Task: estimate the r²SCAN on r²SCAN+rVV10 geometries result for the reaction Al-O + HCl → Al-Cl + H-O of one molecule with one Al-O bond in Al₂SiO₅ (amorphous) (minimum over the sampled bonds of this type) (remark: barely checked against measurements; a learned potential made the glass; probably about 0.2 eV too low, to judge by coupled cluster on molecules; the search is unsure in glasses with a metal; the molecule may have easier ways to react).
Answer: transition-state energy (relative to the free gas and the empty glass) 0.02 eV